DFT results

Formula, System, Functional, Remark, Result
Ir_4/TiN(100) (clean surface), "lowest-energy structure found, unreacted with the surface", RPBE, the same calculation in r2SCAN+rVV10 missed its lab check, E_b = [n E_adatom/slab − E_cluster/slab − (n − 1) E_slab]/n 1.01 eV; energy required to detach a single atom from the cluster onto the bare surface as an isolated adatom 1.51 eV; formation energy per atom with respect to bulk metal 1.61 eV; E_b = (E_slab + n E_atom − E_cluster/slab)/n 4.91 eV; energy required to break up into separate 2- and 2-atom clusters on the surface 2.39 eV
"a 2-atom W cluster on Si(100)-(2×1), with one NH2 and one H on each dimer, and every NH2 on the same side of the row", "lowest form found, including any reaction with the surface", DFT (PBEsol), "the same calculation in r2SCAN+rVV10 missed its lab check; an atom lies within the surface; may include a change of the surface itself; includes the cost of raising sunken adatoms to the surface; it reacts with the surface, and a lower structure may well be missing", E_b = [n E_adatom/slab − E_cluster/slab − (n − 1) E_slab]/n 0.65 eV